Simulation summary

underdense amorphous InGaZnO4 of density 5.53 g/cm³, Ga atom (bonded to 4 O; 3.96 Å from the defect) at an O vacancy (charge +2; the missing O was bonded to 2 In, 1 Ga and 1 Zn; nearest metals Zn at 2.2 Å, In at 2.5 Å, In at 2.6 Å, Ga at 3.0 Å and Ga at 3.3 Å) by DFT (r2SCAN) (remark: such values missed their lab check; a learned potential made the glass; includes a lasting rearrangement of the glass) => quadrupole interaction constant C_Q of the ⁷¹Ga nucleus -17.7 MHz, quadrupolar asymmetry parameter η_Q 0.51
OH-terminated α-quartz SiO2(0001) with 9.7 geminal OH groups per nm², ordered monolayer of the aminosilane C16H21NSi (O-H* + R-SiMe2(NMe2) → O-SiMe2R* + HNMe2, R = biphenyl-4-yl), 2.44 × 10¹⁴ molecules/cm², 2 per cell by rev-vdW-DF2 (remark: includes a rearrangement of the surface) => average number of bonds to the surface 1 per molecule, mean Si_ads–O_surf bond length 1.70 Å